Simulation summary

formula & system & method & remark & In 1s binding energy shift without final-state effects, relative to the In average in the defect-free film [eV] & initial-state In 1s core-level binding energy shift relative to the same atom in the defect-free structure [eV] \\
\hline
InGaZnO$_4$ (amorphous, quench rate = 3 K/ps) & In atom (bonded to 6 O; 2.61 Å from the defect) at interstitial H (charge +1; as a hydroxyl; nearest metals Zn at 2.4 Å, Zn at 2.5 Å, In at 2.6 Å, Ga at 2.9 Å and In at 3.0 Å) & DFT-r2SCAN & not checked against measurements; a learned potential made the glass; includes a lasting rearrangement of the glass; without the cell's charged background, about 0.2 eV higher per unit of positive charge; with the core hole its sign may differ & -0.17 & -0.14 \\